w-AlN, complex of a Be atom occupying an Al lattice site and a Be atom occupying an Al lattice site, lowest-energy configuration for each charge state by DD-r²SCAN (remark: the pair may not be bound; its two charges lie on unlike sites or axes; not checked against measurements) => E(−/2−) - E_VBM 2.43 eV, shift per unit pressure of the (-1/-2) defect level measured from the valence band edge, ET − EV -8 meV/GPa, ∂(E_CBM − ε(-1/-2))/∂P 52 meV/GPa
amorphous SiO2 slab carrying 4.1 F atoms per nm² of surface, etch step (*O)3SiF + HF(g) + H2O(g) → (*O)2SiF2 + *OH + H2O(g) (HF breaking the Si-O back bond, with H2O as the proton's relay), fourfold-coordinated Si, initially 1.56 Å from F and 1.61/1.62/1.64 Å from its O neighbors, 1.64 Å bond dissociates, 1.45 nm² simulation cell by RPBE//r²SCAN+rVV10 (remark: r2SCAN+rVV10 missed its lab check on barriers; one patch of a glass that a learned potential made; one site of one small amorphous model; the surface is metastable, as it has a lower form) => activation energy from the adsorbed state 0.81 eV, TS energy relative to isolated reactants 0.72 eV, ΔE‡_rev (adsorbed products → TS) 2.19 eV
θ-phase TaN(0001) with one monolayer of NH occupying the lattice sites of the next N layer, reaction N-H* + Ta(NtBu)(NEtMe)3 → N-Ta(NtBu)(NEtMe)2* + HNEtMe (first ligand exchange), surface cell area 0.89 nm² by transition-state theory on rev-vdW-DF2//r²SCAN+rVV10 (remark: r2SCAN+rVV10 missed its lab check on barriers; a higher saddle may lie on the way; crowded by its periodic images; its electronic state is in doubt) => log₁₀ of the first-order rate constant for reaction from the adsorbed state, in s⁻¹, at 100 °C -2.8, log₁₀ of the first-order rate constant for reaction from the adsorbed state, in s⁻¹, at 200 °C 0.6, log₁₀ of the first-order rate constant for reaction from the adsorbed state, in s⁻¹, at 300 °C 2.8, log₁₀ of the first-order rate constant for reaction from the adsorbed state, in s⁻¹, at 400 °C 4.3
initially bare hexagonal La2O3(0001), after adsorbing 7.5 HCl per nm², 1.20 nm² cell by r²SCAN+rVV10 (remark: a rebuilt layer, which a real surface needn't reach) => average Bader charge on added Cl atoms coordinated to 3 La -0.77 e, mean bonded Cl-La interatomic distance, added Cl attached to 3 La 3.022 Å
amorphous oxide with a metal composition of In:Ga:Zn = 3:1:2, O atom (bonded to 4 In; 2.55 Å from the defect) at an O vacancy (charge +2; the missing O was bonded to 2 In, 1 Ga and 1 Zn; nearest metals In at 1.9 Å, Ga at 2.0 Å, In at 2.6 Å, In at 2.9 Å and Zn at 3.2 Å) by DFT (r2SCAN) (remark: such values missed their lab check; a learned potential made the glass; includes a lasting rearrangement of the glass; the sign means little, as η is near 1) => ¹⁷O NMR quadrupolar coupling parameter C_Q -2.68 MHz, quadrupolar asymmetry parameter ηQ 0.96
GeSe (amorphous), reaction Ge-Ge + CH3OH → Ge-OCH3 + H-Ge of one molecule with one Ge-Ge bond, representative site, bond length 2.72 Å, first shell of attacked Ge: 2 Se + 1 Ge, first shell of leaving Ge: 2 Se + 2 Ge at 114°, 115°, 127° to the bond by r²SCAN+rVV10 (remark: a learned potential made the glass; includes a lasting rearrangement of the glass) => change in zero-point energy on forming the prereaction complex from the gas-phase molecule and the empty glass 0.07 eV, ZPE correction to the barrier measured from the separated reactants (free gas and empty glass) -0.08 eV, zero-point energy correction to the reaction energy (relative to the free gas and the empty glass) -0.04 eV
W on Si's site near the interface of SiO2 on Si3N4, 1.2 Å into the amorphous SiO2 from interface 2, at a site bonded to 1 N + 3 O by hybrid DFT (HSE06) (remark: one site in one model; this method missed its lab check) => effective Hubbard correlation energy U of the defect at charge +1 2.13 eV
wurtzite GaN, complex of a Cd atom occupying a Ga lattice site and an In atom occupying a Ga lattice site, charge +1, spin 1, about C1 symmetry, nucleus: N with 3 Ga at 1.94 to 1.96 Å and 1 Cd at 2.19 Å, with the most spin by r²SCAN on HSE06 geometries (remark: in a test radical the isotropic part was over 25% off the all-electron value) => ¹⁴N Fermi contact hyperfine constant 9.57 MHz, axial part b of the ¹⁴N hyperfine interaction (A∥ = a_iso + 2b) 6.37 MHz
cubic zinc selenide ZnSe in No. 216, vacant Zn site at the Se-core 30° Shockley partial dislocation, Burgers vector 1/6⟨112⟩, line direction ⟨110⟩, glide plane (111), lowest-energy core found, one defect per 16.0 Å of line by HSE06 on r²SCAN geometries (remark: the same calculation in r2SCAN missed its lab check in Si; the core shifts or is rebuilt, so it depends on the defects' spacing) => binding energy to the dislocation (positive = attractive) for a mid-gap Fermi level, charge state 0 at the core and -2 in the bulk 0.84 eV, dislocation binding energy of the defect with charge 0, positive if attractive 2.37 eV, dislocation binding energy of the defect with charge -2, positive if attractive -0.43 eV
gaseous SiHMe(OEt)2, name: diethoxy(methyl)silane (DEMS) by binary-encounter-Bethe (BEB) theory on Hartree-Fock orbitals with an ωB97M-V threshold (remark: not checked against measurements) => total electron-impact ionization cross section at 12 eV 0.200 Å²
O-modified TiN(100) (N → 2 O, 1.4 per nm²), initially bare, recoil ejection of TiO2 from the surface, 13.15 eV recoil along the outward surface normal applied to TiO2 as a unit, bridging ligands included, 4 Ti-N and 4 O-Ti surface bonds, Ti 1.65 Å beneath the topmost atom, 0.71 nm² supercell, T = 0 K, single MD trajectory by r²SCAN molecular dynamics => max. displacement in the slab as the TiO2 group gets clear 0.23 Å
amorphous oxide with a metal composition of In:Ga:Zn = 3:1:1, O atom (bonded to 2 In and 2 Zn; 2.92 Å from the defect) at interstitial H (charge -1; as H on metal; nearest metals Zn at 1.6 Å, Ga at 1.8 Å, In at 3.1 Å, In at 3.3 Å and In at 3.3 Å) by DFT (r2SCAN) (remark: not checked against measurements; a learned potential made the glass; usually not the lowest form at this charge; without the cell's charged background, about 0.2 eV higher per unit of positive charge; with the core hole its sign may differ) => initial-state O 1s core-level binding energy shift relative to the O average in the defect-free film 0.05 eV, initial-state contribution to the O 1s binding energy shift, referenced to the same atom with no defect present 0.20 eV
zinc blende ZnO with Na on 8.33% of the cation sites and Sc on 8.33% of the cation sites, stress-free, one quasi-random Zn40Na4Sc4O48 cell by HSE06 on r²SCAN+rVV10 geometries (remark: not checked against measurements) => relative energy (wurtzite phase = 0) 22.2 meV per formula unit
reaction Ti(CH3)2(Cp)* → Ti(CH3)(Cp)* + CH3* on Si/Ti-terminated C54-TiSi2(131) (axes a < b < c) by harmonic transition-state theory on RPBE//rev-vdW-DF2 => log10 of the forward rate coefficient in s⁻¹ at 200 °C 12.5, log10 of the forward rate coefficient in s⁻¹ at 300 °C 12.6, log10 of the forward rate coefficient in s⁻¹ at 400 °C 12.6, log₁₀(k_−1/s⁻¹), reverse step, per site with θ = 1 for each reacting adsorbate, T = 300 °C 7.2
monoclinic ZrO2 in No. 14, Pd atom occupying a Zr lattice site, total spin moment of 1 μB in the -1 charge state and 0 μB in the -2 charge state, with a metastable structure in the -1 charge state by HISS (remark: the carrier changes its orbital on the way; the host also self-traps holes; from an extrapolated curve; such barriers missed their lab check, and real ones can be far lower) => hole capture barrier Eb (classical, CCD, initial charge state q = -2) 0.41 eV
α-Al2O3, Tc atom occupying an Al lattice site, charge +2, spin 1, about C1 symmetry, nucleus: O with 1 Tc at 1.87 Å and 3 Al at 1.91 to 2.11 Å, 1.87 Å from the atom with the most spin by r²SCAN on HSE06 geometries (remark: the sign means little, as η is near 1) => ¹⁷O quadrupolar coupling constant CQ 3.02 MHz